{"formula": "the aqueous cleavage of the Si-N bond of SiF3-N(CH3)2 (a cluster model of SiCN) by F⁻", "case": "3 further explicit waters, etchant at 1 mol/L, associative path", "xc": "ωB97M-V/SMD//B3LYP-D4", "remark": "this method missed its lab check", "ΔGRC relative to isolated reactants (T = 25 °C) [kJ/mol]": 39.7, "free-energy difference at 25 °C (first intermediate, an adduct, minus separated reactants) [kJ/mol]": -12.2, "second-intermediate free energy referenced to the free reactants (adduct, 25 °C) [kJ/mol]": 12.2, "ΔG(separated reactants → adduct IM3) at 25 °C [kJ/mol]": -79.6, "fourth transition-state free energy with respect to infinitely separated reactants (silicon–nitrogen bond cleavage, 25 °C) [kJ/mol]": -43.0, "free energy of the product complex with respect to the isolated reactants at 25 °C [kJ/mol]": -83.3}
{"formula": "aqueous cleavage of the Si-O bond of Si(CH3)(OH)2-OSiH3 (a cluster model of a low-k organosilicate) by water (helped by acetic acid)", "case": "1 M etchant, 3 more waters treated explicitly, associative channel", "xc": "ωB97M-V/SMD//B3LYP-D4", "remark": "this method missed its lab check", "ΔGRC relative to isolated reactants (T = 25 °C) [kJ/mol]": 15.0, "free energy of the adduct intermediate relative to the isolated reactants at 25 °C [kJ/mol]": 68.5, "G(TS2) − ΣG(isolated reactants) for Si–O bond breaking with 2 H transfers at 25 °C [kJ/mol]": 94.6, "free energy of the product complex with respect to the isolated reactants at 25 °C [kJ/mol]": 22.3}
{"formula": "aqueous cleavage of the Si-O bond of Si(CH2CH2CF3)(OH)2-OSiH3 (a cluster model of a low-k film or a silane's monolayer) by HF2⁻", "case": "1 M etchant, 3 more waters treated explicitly, associative channel", "xc": "r²SCAN-D4/SMD//B3LYP-D4", "remark": "this method missed its lab check", "ΔGRC relative to isolated reactants (T = 25 °C) [kJ/mol]": 8.5, "G(TS1) − G(separated reactants) for Si–F formation at 25 °C [kJ/mol]": 54.6, "free energy of the adduct intermediate relative to the isolated reactants at 25 °C [kJ/mol]": 42.4, "G_rel of transition state 2 (H transfer and Si–O bond rupture, 25 °C, zero at the isolated reactants) [kJ/mol]": 44.0, "free energy of the product complex with respect to the isolated reactants at 25 °C [kJ/mol]": 5.4}
{"formula": "aqueous scission of the silicon–oxygen bond in SiH(GeH3)2-OH (a molecular model for SiGe) by HF in the presence of H3O⁺", "case": "1 M pre-complexed etchant, +3 explicit H2O, associative route", "xc": "r²SCAN-D4/SMD//B3LYP-D4", "remark": "this method missed its lab check", "ΔGRC relative to isolated reactants (T = 25 °C) [kJ/mol]": 18.6, "Gibbs energy change at 25 °C on going from the separated reactants to transition state 1 (Si-F formation accompanied by 3 H transfers) [kJ/mol]": 48.3, "free energy of the adduct intermediate relative to the isolated reactants at 25 °C [kJ/mol]": 22.9, "free energy of the product complex with respect to the isolated reactants at 25 °C [kJ/mol]": 10.5}
{"formula": "cleavage of the Sn–O bond by HCl in water for the Sn(OH)2F-OSn(OH)3 cluster model of SnO2", "case": "pathway with the new ligand coordinating to the metal first, 3 additional explicit waters, preformed etchant complex at 1 mol/L", "xc": "ωB97M-V/SMD//B3LYP-D4", "remark": "this method missed its lab check; includes the metal's uptake of water; the metal may hold too few waters; forms with a further bridge, which can be much lower, were left out", "ΔGRC relative to isolated reactants (T = 25 °C) [kJ/mol]": -102.4, "G(TS1) − G(separated reactants) for Sn–Cl formation at 25 °C [kJ/mol]": -87.2, "relative free energy of the pre-cleavage intermediate carrying a new non-aqua ligand on the metal (25 °C, sum of isolated reactants set to zero) [kJ/mol]": -151.2, "G(TS2) − G(separated reactants) for the Sn–O bond-breaking step at 25 °C [kJ/mol]": -101.4, "free energy of the product complex with respect to the isolated reactants at 25 °C [kJ/mol]": -119.8}
{"formula": "the aqueous cleavage of the Ge-Ge bond of Ge(GeH3)(OH)2-GeH3 (a cluster model of germanium) by HF2⁻", "case": "4 further explicit waters, etchant at 1 mol/L, associative path", "xc": "LC-ωPBE-D3(BJ)/SMD//B3LYP-D4", "remark": "this method missed its lab check", "ΔGRC relative to isolated reactants (T = 25 °C) [kJ/mol]": 19.5, "G(TS1) − G(separated reactants) for Ge–F formation at 25 °C [kJ/mol]": 64.1, "free-energy difference at 25 °C (first intermediate, an adduct, minus separated reactants) [kJ/mol]": 38.8, "relative Gibbs free energy of transition state 2 at 25 °C (Ge–Ge bond cleavage and H transfer, separated reactants taken as zero) [kJ/mol]": 128.1, "G_rel of intermediate 2 after bond scission and attachment of a new group to the center (25 °C, reference: separated reactants) [kJ/mol]": 126.1, "Gibbs energy ΔG of transition state 3 (hydrogen transfer step) with respect to infinitely separated reactants at 25 °C [kJ/mol]": 128.7}
{"formula": "silicon nitride wet-etch step in which H2O cleaves the Si-N bond of the model cluster Si(OH)3-NHSiH3 in aqueous solution", "case": "etchant at 1 mol/L, no additional explicit waters, direct adduct-free path", "xc": "DLPNO-CCSD(T)/CBS//B3LYP-D4 plus ωB97M-V/SMD solvation", "remark": "this method missed its lab check", "ΔGRC relative to isolated reactants (T = 25 °C) [kJ/mol]": 9.8, "ΔG(separated reactants → TS, 25 °C) for concerted Si–O formation and Si–N cleavage [kJ/mol]": 131.4, "free energy of the product complex with respect to the isolated reactants at 25 °C [kJ/mol]": -16.7}
{"formula": "aqueous reaction of water with the TiO2 model cluster Ti(OH)3-OTi(OH)3 that breaks the Ti–O bond", "case": "hydrolysis in pure H₂O, 2 explicit waters in addition to the reactants", "xc": "LC-ωPBE-D3(BJ)/SMD//B3LYP-D4", "remark": "this method missed its lab check; includes the metal's uptake of water; the metal may hold too few waters; forms with a further bridge, which can be much lower, were left out", "ΔGRC relative to isolated reactants (T = 25 °C) [kJ/mol]": 12.5, "G(TS) − ΣG(isolated reactants) for Ti–O bond cleavage at 25 °C [kJ/mol]": 49.4, "free energy of the product complex with respect to the isolated reactants at 25 °C [kJ/mol]": 39.8}
{"formula": "the aqueous cleavage of the B-O bond of B(OH)F-OSi(OH)3 (a cluster model of borosilicate glass) by H2F3⁻", "case": "3 further explicit waters, etchant at 1 mol/L, associative path", "xc": "ωB97M-V/C-PCM//B3LYP-D4", "remark": "this method missed its lab check", "ΔGRC relative to isolated reactants (T = 25 °C) [kJ/mol]": 21.4, "Gibbs energy change at 25 °C on going from the separated reactants to transition state 1 (B-F formation accompanied by 2 H transfers) [kJ/mol]": 34.4, "free energy of the adduct intermediate relative to the isolated reactants at 25 °C [kJ/mol]": -12.7, "free energy of the product complex with respect to the isolated reactants at 25 °C [kJ/mol]": -10.7}
{"formula": "the aqueous cleavage of the Ge-O bond of Ge(OH)3-OGe(OH)3 (a cluster model of GeO2) by HF2⁻", "case": "no further explicit waters, etchant at 1 mol/L, associative path", "xc": "ωB97M-V/C-PCM//B3LYP-D4", "remark": "this method missed its lab check; with so few waters the separated reactants lie too high, so the etchant seems too reactive", "ΔGRC relative to isolated reactants (T = 25 °C) [kJ/mol]": -18.1, "G(TS1) − G(separated reactants) for Ge–F formation at 25 °C [kJ/mol]": -10.6, "free energy of the adduct intermediate relative to the isolated reactants at 25 °C [kJ/mol]": -24.2, "free energy of the product complex with respect to the isolated reactants at 25 °C [kJ/mol]": -44.6}
{"formula": "aqueous Si–N bond breaking in Si(OH)3–N(SiH3)2 (model cluster for silicon nitride) by HOAc", "case": "1 M etchant, 3 more waters treated explicitly, associative channel", "xc": "LC-ωPBE-D3(BJ)/SMD//B3LYP-D4", "remark": "this method missed its lab check", "ΔGRC relative to isolated reactants (T = 25 °C) [kJ/mol]": 14.0, "G(TS1) − G(separated reactants) for Si–O formation at 25 °C [kJ/mol]": 79.7, "free energy of the adduct intermediate relative to the isolated reactants at 25 °C [kJ/mol]": 47.9, "G(TS2) − G(separated reactants) for the Si–N bond-breaking step at 25 °C [kJ/mol]": 55.0, "free energy of the product complex with respect to the isolated reactants at 25 °C [kJ/mol]": 10.9}
{"formula": "aqueous cleavage of the Si-O bond of Si(C2H5)(CH3)2-OSiH3 (a cluster model of a silylated oxide or low-k film) by HF with H3O⁺", "case": "extra explicit H2O: 3, etchant: 1 mol/L, preassociated, pathway: direct, no adduct", "xc": "LC-ωPBE-D3(BJ)/SMD//B3LYP-D4", "remark": "this method missed its lab check", "ΔGRC relative to isolated reactants (T = 25 °C) [kJ/mol]": 27.9, "Gibbs free energy of the transition state (Si–F formation, Si–O cleavage, 3 H transfers) relative to the separated reactants at 25 °C [kJ/mol]": 84.2, "free energy of the product complex with respect to the isolated reactants at 25 °C [kJ/mol]": 13.4}